Q: What does HSE06 on r²SCAN geometries give for an O atom (bonded to 1 In, 1 Ga and 1 Zn at 1.88 to 2.11 Å) in a-In–Ga–Zn–O with cation ratio In:Ga:Zn = 3:2:1 (quenched, defect-free, sample ID 3) (remark: such values missed their lab check; a learned potential made the glass)?
A: The ¹⁷O quadrupole coupling C_Q (eQV_zz/h) is 2.75 MHz.

Task: estimate the LAK on r²SCAN geometries result for an O atom (bonded to 3 Ga; 3.33 Å from the defect) at an O vacancy (charge +2; the missing O was bonded to 3 Ga; nearest metals Ga at 2.0 Å, Ga at 2.1 Å, Ga at 2.7 Å, Ga at 2.9 Å and Ga at 3.3 Å) in a-Ga-Zn-O (cation ratio Ga:Zn = 5:1) (remark: such values missed their lab check; a learned potential made the glass; includes a lasting rearrangement of the glass).
Answer: ¹⁷O quadrupole coupling C_Q (eQV_zz/h) 4.07 MHz

Task: estimate the HSE06 on r²SCAN geometries result for an O atom (bonded to 2 Ga and 1 Zn; 3.21 Å from the defect) at an O vacancy (charge +2; the missing O was bonded to 2 Ga and 1 Zn; nearest metals Ga at 2.1 Å, Zn at 2.1 Å, Ga at 2.5 Å, Zn at 2.8 Å and Ga at 3.1 Å) in amorphous Ga-Zn oxide (Ga:Zn = 2:1) (remark: such values missed their lab check; a learned potential made the glass; includes a lasting rearrangement of the glass).
Answer: ¹⁷O quadrupole coupling C_Q (eQV_zz/h) 5.41 MHz

Task: estimate the HSE06 on r²SCAN geometries result for an O atom (bonded to 1 In and 3 Ga; 3.18 Å from the defect) at interstitial H (charge -1; as H on metal; nearest metals In at 1.9 Å, In at 2.0 Å, Ga at 3.2 Å, Ga at 3.2 Å and In at 3.5 Å) in a-In-Ga-O (cation ratio In:Ga = 1:2) (remark: such values missed their lab check; a learned potential made the glass; usually not the lowest form at this charge; includes a lasting rearrangement of the glass).
Answer: ¹⁷O quadrupole coupling C_Q (eQV_zz/h) 1.81 MHz

Q: What does DFT-r2SCAN give for an O atom (bonded to 3 In and 1 Zn; 2.65 Å from the defect) at an O vacancy with one H 3.4 Å away (charge -1; as H on metal; the missing O was bonded to 2 In, 1 Ga and 1 Zn; the metals nearest to the vacant site are In at 1.5 Å, In at 1.8 Å, In at 2.6 Å, In at 2.8 Å and Ga at 3.4 Å) in a-In–Ga–Zn–O with cation ratio In:Ga:Zn = 2:3:1 (remark: such values missed their lab check; a learned potential made the glass; metals trap two of the electrons, and in HSE06 such forms are almost never as stable as charge +1)?
A: The ¹⁷O quadrupole coupling C_Q (eQV_zz/h) is -3.24 MHz and the asymmetry parameter of the nuclear quadrupole interaction is 0.71.